Computed values

According to r²SCAN+rVV10, the reaction 1/2 H2(g) → H(surface) on WZ-ZnO(10-10) (clean surface + 6.0 H_ads per nm²) (1.34 nm^2 surface supercell) (remark: not checked against measurements) has an avg. reaction energy, zero to current coverage of -0.23 eV and a mean reaction energy between 4.5 nm⁻² and this coverage of -0.29 eV. At the rev-vdW-DF2//r²SCAN+rVV10 level, the reaction HCl(g) → Cl(surface) + 1/2 H2(g) on Al(100) slab, initially bare, with Cl surface coverage of 0.8 atoms per square nanometre (1.27 nm^2 surface supercell) (remark: r2SCAN+rVV10 missed its lab check) shows an avg. reaction energy, zero to current coverage of -1.21 eV. At the RPBE//r²SCAN+rVV10 level, the reaction 1/2 Br2(g) → Br(surface) on Cu(100) slab, initially bare, with Br surface coverage of 7.9 atoms per square nanometre (1.01 nm^2 surface supercell) (remark: r2SCAN+rVV10 missed its lab check) shows an avg. reaction energy, zero to current coverage of -1.27 eV and a mean reaction energy between 3.9 nm⁻² and this coverage of -0.98 eV. At the r²SCAN+rVV10 level, the reaction HF(g) → HF(surface, split or whole) on rearranged form of amorphous SiO2 with OH, after adsorbing 4.1 HF per nm² (1.45 nm² cell) (remark: not checked against measurements; a rebuilt layer, which a real surface needn't reach; one patch of a glass that a learned potential made) shows an avg. reaction energy, zero to current coverage of -0.96 eV and a mean reaction energy between 2.8 nm⁻² and this coverage of -0.84 eV. According to RPA@PBEsol//r²SCAN+rVV10, the reaction OH(surface) + HF(g) → F(surface) + H2O(g) on a-HfO2 (initially 6.7 OH/nm²) with 1.7 OH/nm² replaced by F (1.20 nm^2 surface supercell) (remark: not checked against measurements; one patch of a glass that a learned potential made) has an avg. reaction energy, zero to current coverage of -0.60 eV. At the r²SCAN+rVV10 level, the reaction OH(surface) + 1/2 Cl2(g) → Cl(surface) + 1/2 O2(g) + 1/2 H2(g) on OH-covered am-InGaZnO4 in a rearranged geometry, with 1.7 × 10¹⁴ OH/cm² replaced by Cl (1.16 nm^2 surface supercell) (remark: not checked against measurements; one patch of a glass that a learned potential made) shows an avg. reaction energy, zero to current coverage of 0.73 eV. According to rev-vdW-DF2//r²SCAN+rVV10, the reaction 1/2 O2(g) → O(surface) on W(110) slab, initially bare, with O surface coverage of 21.2 atoms per square nanometre (0.85 nm^2 surface supercell) (remark: r2SCAN+rVV10 missed its lab check; a rebuilt layer, which a real surface needn't reach; this coverage is unstable against its neighbours, or a lower structure was missed) has an avg. reaction energy, zero to current coverage of -3.51 eV and a mean reaction energy between 14.2 nm⁻² and this coverage of -2.41 eV. According to (RPA+rSE)@PBEsol//r²SCAN+rVV10, the reaction Cl(surface) + HF(g) → F(surface) + HCl(g) on Si0.5Ge0.5(100)(2×1) with one Cl per dimer atom, after Cl-to-F exchange of 4.9 Cl/nm² (1.23 nm^2 surface supercell) (remark: r2SCAN+rVV10 missed its lab check on metals; a rebuilt layer, which a real surface needn't reach; one random arrangement of the alloy) has an avg. reaction energy, zero to current coverage of -0.09 eV. According to r²SCAN+rVV10, the reaction F(g) → F(surface) on initially bare Ir(111), after adsorbing 11.8 F per nm² (0.76 nm² cell) (remark: this method missed its lab check) has an avg. reaction energy, zero to current coverage of -3.48 eV. According to HSE06//r²SCAN+rVV10, the reaction N(surface) + 3/2 Br2(g) → 3 Br(surface) + 1/2 N2(g) on AlN(10-10), starting from the clean surface, with 2.2 N per nm² each exchanged for 3 Br (0.93 nm^2 surface supercell) (remark: not checked against measurements) has an avg. reaction energy, zero to current coverage of -4.88 eV. According to rev-vdW-DF2//r²SCAN+rVV10, the reaction HF(g) → HF(surface, split or whole) on fluorinated ZrO2(001) (monoclinic), 7.5 bridging F nm⁻², after adsorption of 1.9 HF nm⁻² (1.07 nm^2 surface supercell) (remark: not checked against measurements) has an avg. reaction energy, zero to current coverage of -1.41 eV and a mean reaction energy between 0.9 nm⁻² and this coverage of -1.50 eV. According to r²SCAN+rVV10, the reaction H(g) → H(surface) on Ni(110) slab, initially bare, with H surface coverage of 8.8 atoms per square nanometre (0.68 nm^2 surface supercell) (remark: this method missed its lab check; its electronic state is in doubt) has an avg. reaction energy, zero to current coverage of -2.84 eV.